According to DFT (r2SCAN), Ce$_{4}$N$_{2}$Se$_{3}$ (#62) has an effective electron mass in the c direction of 2.1 mₑ, an electron effective mass along the b axis of 2.3 mₑ and a m$_{e}$* along a of 3.3 mₑ. According to DFT (r2SCAN), MoNi2Rh (I-4m2) has an Im ε$_{inter}$ at ħω = 3 eV of 30 and an Im ε$_{inter}$ at ħω = 5 eV of 7.4. According to r2SCAN+U, LiSrCrF$_{6}$ (#149) has an energy above the ground-state hull of 0.0 meV per atom and a volumetric mass density of 3.60 g/cm3. At the r2SCAN shifted to the HSE06 gap + spin-orbit coupling level, Li$_{2}$SeI$_{6}$ (#148) shows a calculated onset–gap separation (E$_{onset}$ − E$_{gap}$) of 0.06 eV, an optical absorption edge at 10 μm⁻¹ (direct transitions only) of 2.19 eV, an absorption coefficient at 589 nm from direct transitions of 4.8 per μm and an ideal solar cell efficiency for a 0.5 μm thick absorber with direct absorption only of 20.2 %. At the hybrid DFT (HSE06) level, Eu$_{3}$GeO$_{5}$ (#36) shows a calculated E$_{gap}$ of 1.51 eV. At the DFT (r2SCAN) level, SrPd$_{9}$Ge$_{3}$ (#12) shows a bare plasma frequency ω$_{pl}$ of 3.43 eV, a r.m.s. Fermi speed of 4.01 ×10⁵ m/s, a λ × ρ$_{0}$ of 18.5 ×10⁻¹⁶ Ω m², a minimum unscreened plasma frequency of 2.92 eV, a largest principal plasma frequency of 3.79 eV and a ρλ product along the best axis of 16.6 ×10⁻¹⁶ Ω m². At the DFT (r2SCAN) level, CaIrIn2 (Pnma) (remark: metallic, and in good metals electrons carry most of the heat) shows a B/G of 2.16, a v$_{l}$ of 3.89 km s⁻¹, a shear wave velocity of 2.08 km s⁻¹, an average acoustic velocity of 2.33 km s⁻¹, a Θ$_{D}$ of 246 K and a minimum lattice thermal conductivity κ$_{min}$ of 0.56 W/(m K). At the DFT (r2SCAN) level, Nb$_{2}$RhPt$_{6}$ (#12) (remark: metallic, and in good metals electrons carry most of the heat) shows a B/G of 2.44, a v$_{l}$ of 4.82 km s⁻¹, a shear wave velocity of 2.48 km s⁻¹, an average acoustic velocity of 2.78 km s⁻¹, a Θ$_{D}$ of 332 K and a minimum lattice thermal conductivity κ$_{min}$ of 0.88 W/(m K). According to DFT (r2SCAN), Y2RuSnSi (C2/m) has a real dielectric function ε$_{1}$(633 nm) of 7.3 and an imaginary part of the relative permittivity at 633 nm of 15. According to DFT (r2SCAN), MnIrS3 (R-3) has a N(E$_{F}$) of 0.30 per eV per atom. According to DFT (r2SCAN), CoNi$_{8}$Cu$_{2}$ (#12) has a shortest Ni–Ni distance of 2.43 Å, a shortest Co–Ni bond length of 2.44 Å and a shortest Cu–Cu distance of 2.47 Å. At the DFT (r2SCAN) level, Dy$_{3}$NS$_{3}$ (#62) shows a K$_{0}$ of 75 GPa. According to r2SCAN+rVV10, La$_{2}$SiTe (#166) has a bare plasma frequency ω$_{pl}$ of 1.00 eV, a r.m.s. Fermi speed of 3.64 ×10⁵ m/s, a λ × ρ$_{0}$ of 192 ×10⁻¹⁶ Ω m², a minimum unscreened plasma frequency of 0.84 eV, a largest principal plasma frequency of 1.07 eV and a ρλ product along the best axis of 170 ×10⁻¹⁶ Ω m². According to r2SCAN+rVV10, BaCd$_{2}$S$_{3}$ (#36) has an energy above the ground-state hull of 97 meV per atom, an atomisation energy per atom of 3.62 eV/atom and a volumetric mass density of 4.34 g/cm3. At the r2SCAN + spin-orbit coupling level, KPdPS$_{4}$ (#136) shows a valence-band spin splitting Δ$_{v}$ of 0.00 meV, a valence-band spin-splitting constant of 0.00 eV Å, a spin splitting Δ$_{CB}$ of 0.00 meV and a spin-splitting coefficient α$_{CB}$ of 0.00 eV Å. According to r2SCAN+rVV10, Y$_{2}$GeSb (#63) has a modulus of rigidity (G) of 40.5 GPa, a modulus of elasticity in tension of 102 GPa, a transverse contraction ratio of 0.26, a volumetric mass density of 5.91 g/cm3, a bulk modulus B of 70.1 GPa and a Ranganathan–Ostoja-Starzewski anisotropy index of 2.0. At the r2SCAN+rVV10 level, Sr$_{4}$YSe$_{5}$ (#87) shows a formation energy from the elements of -2.28 eV/atom. At the DFT (r2SCAN) level, Zr$_{4}$IrCu (#65) shows a DOS(E$_{F}$) (with SOC) of 0.43 per eV per atom and a cohesion energy calculated with SO coupling of 5.86 eV/atom. According to DFT (r2SCAN), Sc$_{2}$ZnGa$_{3}$ (#156) has a 3d-projected electron count per Sc site in the occupied bands of 2.0, a scandium 3d band centre (filled states only, Fermi level at zero) of -2.12 eV, a 3d-projected electron count per Zn site in the occupied bands of 9.9, a zinc 3d band centre (filled states only, Fermi level at zero) of -7.87 eV, a 4s-projected electron count per Ga site in the occupied bands of 1.1 and a gallium 4s band centre (filled states only, Fermi level at zero) of -7.39 eV. At the DFT (r2SCAN) level, Mn$_{2}$AuS$_{4}$ (#227) shows an Im ε$_{inter}$ at ħω = 0.5 eV of 42, an Im ε$_{inter}$ at ħω = 0.75 eV of 24, an Im ε$_{inter}$ at ħω = 1 eV of 19, an Im ε$_{inter}$ at ħω = 1.25 eV of 14, an Im ε$_{inter}$ at ħω = 1.5 eV of 11 and an Im ε$_{inter}$ at ħω = 2 eV of 8.7. At the r2SCAN+rVV10 level, Na$_{2}$In$_{2}$Se$_{3}$S (#5) shows a VB1–VB2 splitting of 0.36 eV. At the DFT (r2SCAN) level, MnFeRu$_{2}$ (#123) shows a Mn 3d contribution to N(E$_{F}$) in states per eV per Mn atom of 0.42, a Fe 3d contribution to N(E$_{F}$) in states per eV per Fe atom of 0.46 and a Ru 4d contribution to N(E$_{F}$) in states per eV per Ru atom of 0.77. At the DFT (r2SCAN) level, VMoPd$_{4}$ (#47) shows a bare plasma frequency ω$_{pl}$ of 3.57 eV, a r.m.s. Fermi speed of 3.34 ×10⁵ m/s, a λ × ρ$_{0}$ of 14.1 ×10⁻¹⁶ Ω m², a minimum unscreened plasma frequency of 2.56 eV, a largest principal plasma frequency of 4.33 eV and a ρλ product along the best axis of 10.1 ×10⁻¹⁶ Ω m². According to r2SCAN+rVV10 shifted to the HSE06 gap, CrPSe$_{4}$ (#2) has a n(0) of 2.78, an ε$_{∞}$ of 7.73, a n(589 nm) of 3.34, a zero-frequency electronic birefringence Δn(0) of 0.653, a Δn at 589 nm of 1.150 and an optical absorption edge at 1 μm⁻¹ (direct transitions only) of 1.76 eV. According to DFT (r2SCAN), NiPdPtGa (Pmmm) has a net magnetization of 0.22 Bohr magnetons per atom. According to DFT (r2SCAN), Pd$_{8}$Ga$_{2}$Al (#12) has an Im ε$_{inter}$ at ħω = 0.5 eV of 87, an Im ε$_{inter}$ at ħω = 0.75 eV of 41, an Im ε$_{inter}$ at ħω = 1 eV of 29, an Im ε$_{inter}$ at ħω = 1.25 eV of 25, an Im ε$_{inter}$ at ħω = 1.5 eV of 20 and an Im ε$_{inter}$ at ħω = 2 eV of 16. According to DFT (r2SCAN), HfNbMo$_{4}$ (#65) has a bare plasma frequency ω$_{pl}$ of 6.23 eV, a r.m.s. Fermi speed of 7.23 ×10⁵ m/s, a λ × ρ$_{0}$ of 9.43 ×10⁻¹⁶ Ω m², a minimum unscreened plasma frequency of 4.91 eV, a largest principal plasma frequency of 6.83 eV and a ρλ product along the best axis of 7.95 ×10⁻¹⁶ Ω m². At the DFT (r2SCAN) level, PdPtGa$_{4}$ (#123) shows a modulus of rigidity (G) of 20.9 GPa, a modulus of elasticity in tension of 59.4 GPa, a transverse contraction ratio of 0.42, a volumetric mass density of 9.26 g/cm3, a bulk modulus B of 122 GPa and a Ranganathan–Ostoja-Starzewski anisotropy index of 0.70. According to DFT (r2SCAN), ScCo$_{2}$B$_{4}$ (#71) has an Im ε$_{inter}$ at ħω = 0.5 eV of 52, an Im ε$_{inter}$ at ħω = 0.75 eV of 38, an Im ε$_{inter}$ at ħω = 1 eV of 33, an Im ε$_{inter}$ at ħω = 1.25 eV of 27, an Im ε$_{inter}$ at ħω = 1.5 eV of 22 and an Im ε$_{inter}$ at ħω = 2 eV of 20. According to hybrid DFT (HSE06), C8H6AgN3O2 (P2_1/c) has a calculated E$_{gap}$ of 3.64 eV. At the DFT (r2SCAN) level, Hf3TaSb (C2/m) shows a 5p-projected electron count per Sb site in the occupied bands of 3.6 and an antimony 5p band centre (filled states only, Fermi level at zero) of -3.91 eV. At the DFT (r2SCAN) level, Ti$_{3}$Ni$_{7}$As$_{4}$ (#12) shows an elastic constant C$_{11}$ of 286 GPa, an elastic constant C$_{12}$ of 132 GPa, an elastic constant C$_{13}$ of 123 GPa, an elastic constant C$_{22}$ of 278 GPa, an elastic constant C$_{23}$ of 144 GPa and an elastic constant C$_{33}$ of 279 GPa.